Cu2CdSnTe2S2 (space group Fmm2) by r2SCAN+rVV10 -> formation energy -0.3 eV per atom
Ta4N5 (space group #87), (130) face by PBEsol -> work function 3.3 eV
GdZn3 (space group #62), (132) face by r2SCAN -> surface energy 1.3 J/m²
Cu2HgSiTe2Se2 (space group #5) by HSE06 with spin-orbit coupling -> excess of the least direct gap over the band gap by HSE06 with spin-orbit coupling 0.00 eV, narrowing of HSE06's band gap by spin-orbit coupling 0.11 eV